We ran r2SCAN+rVV10 on the 121Sb Mössbauer spectrum of Ba7Sb4O (C2/m) and found that its mean isomer shift against InSb is 1.16 mm/s. When the 121Sb Mössbauer spectrum of La6Sb5S (C2/m) is calculated with r2SCAN+rVV10, the mean isomer shift against InSb is 1.08 mm/s. We ran r2SCAN+rVV10 on the 121Sb Mössbauer spectrum of ordered Ba0.5Sr0.5Sb (P-62m) and found that its mean isomer shift against InSb is 0.52 mm/s. We ran r2SCAN on the 121Sb Mössbauer spectrum of Au4Ga3Sb3 (P3m1) and found that its mean isomer shift against InSb is -2.91 mm/s. When the 121Sb Mössbauer spectrum of ScRh6Sb4 (P-6m2) is calculated with r2SCAN, the mean isomer shift against InSb is 2.34 mm/s. When the 121Sb Mössbauer spectrum of Mg2VPt3Sb3 (Cc) is calculated with r2SCAN, the mean isomer shift against InSb is 1.94 mm/s. We ran r2SCAN on the 121Sb Mössbauer spectrum of CaSb10O10S6 (C2/c) and found that its mean isomer shift against InSb is -4.06 mm/s. We ran r2SCAN on the 121Sb Mössbauer spectrum of YNiSb2 (P4/nmm) and found that its mean isomer shift against InSb is 0.19 mm/s. We ran r2SCAN on the 121Sb Mössbauer spectrum of PtAuSb4 (P2_1/c) and found that its mean isomer shift against InSb is -1.30 mm/s. When the 121Sb Mössbauer spectrum of Rb2Sb4S7 (P21/c) is calculated with r2SCAN+rVV10, the mean isomer shift against InSb is -3.96 mm/s. We ran r2SCAN+rVV10 on the 121Sb Mössbauer spectrum of Sr3Mg2Cu2Sb4 (P-3m1) and found that its mean isomer shift against InSb is 1.76 mm/s. When the 121Sb Mössbauer spectrum of K2EuMgSb2 (Pmc2_1) is calculated with r2SCAN+rVV10, the mean isomer shift against InSb is 1.36 mm/s.